{"formula": "SnCoY", "sg": "Pnma", "case": "(201) facet", "xc": "r2SCAN", "surface energy γ [J m-2]": 1.32}
{"formula": "Al2SnTe", "sg": "I-42d", "case": "(110) surface", "xc": "r²SCAN+rVV10", "surface energy γ [J m-2]": 0.68}
{"formula": "Ti7Al6", "sg": "R-3m", "case": "(11-20) surface", "xc": "r2SCAN", "surface energy γ [J m-2]": 1.76}
{"formula": "AgRhNd2", "sg": "P21/m", "case": "(10-1) facet", "xc": "r2SCAN", "surface energy γ [J m-2]": 0.91}
{"formula": "ZnCu2SiTe2S2", "sg": "C2", "case": "(120) facet", "xc": "r2SCAN", "surface energy γ [J m-2]": 0.40}
{"formula": "luzonite-type Ga3InP4", "case": "(331) facet", "xc": "r²SCAN+rVV10", "remark": "may be polar", "surface energy γ [J m-2]": 1.17}
{"formula": "SnOs", "sg": "P213", "case": "(111) facet", "xc": "r2SCAN", "remark": "may be polar", "surface energy γ [J m-2]": 1.21}
{"formula": "rankinite (Ca3Si2O7)", "case": "(11-1) facet", "xc": "r2SCAN", "surface energy γ [J m-2]": 0.96}
{"formula": "Zn3Ni2Ca", "sg": "P6/mmm", "case": "(30-31) facet, spin polarization neglected", "xc": "r2SCAN", "surface energy γ [J m-2]": 1.33}
{"formula": "Zn3MgTe4", "sg": "P-43m", "case": "(110) facet", "xc": "r2SCAN", "surface energy γ [J m-2]": 0.32}
{"formula": "1T-NiLi2O2", "case": "(0001) facet", "xc": "r²SCAN+U", "surface energy γ [J m-2]": 0.51}
{"formula": "Co3Mn2Th", "sg": "P6/mmm", "case": "(10-10) facet", "xc": "r2SCAN", "surface energy γ [J m-2]": 1.74}
{"formula": "NaInS2", "sg": "R-3m", "case": "(21-34) surface", "xc": "r²SCAN+rVV10", "surface energy γ [J m-2]": 0.63}
{"formula": "AlGaCr4C2", "sg": "P-6m2", "case": "(10-10) facet", "xc": "r2SCAN", "surface energy γ [J m-2]": 1.86}
{"formula": "PoO2", "sg": "Fm-3m", "case": "(311) facet", "xc": "r²SCAN+rVV10", "remark": "perhaps lowered by a distortion", "surface energy γ [J m-2]": 0.81}
{"formula": "As16S17", "sg": "P1", "case": "(100) surface", "xc": "r²SCAN+rVV10", "surface energy γ [J m-2]": 0.15}
{"formula": "Rh7Ca3B2", "sg": "R-3m", "case": "(01-15) facet", "xc": "r2SCAN", "surface energy γ [J m-2]": 1.60}
{"formula": "ZnLaCsTe3", "sg": "Cmcm", "case": "(130) facet", "xc": "r2SCAN", "surface energy γ [J m-2]": 0.23}
{"formula": "Ni4Sr3Li3N4", "sg": "Immm", "case": "(103) facet", "xc": "r2SCAN", "surface energy γ [J m-2]": 0.83}
{"formula": "YSbTe", "sg": "Pnma", "case": "(210) facet", "xc": "r²SCAN+rVV10", "surface energy γ [J m-2]": 0.81}
{"formula": "MgSiAsP", "sg": "Cc", "case": "(221) facet", "xc": "r2SCAN", "surface energy γ [J m-2]": 0.84}
{"formula": "K3SbS4", "sg": "I-43m", "case": "(100) facet", "xc": "r²SCAN+rVV10", "surface energy γ [J m-2]": 0.36}
{"formula": "Cu2CdGeTe2Se2", "sg": "Fmm2", "case": "(010) surface", "xc": "r²SCAN+rVV10", "surface energy γ [J m-2]": 0.53}
{"formula": "W3Nb5", "sg": "R-3m", "case": "(11-20) facet", "xc": "r2SCAN", "surface energy γ [J m-2]": 2.69}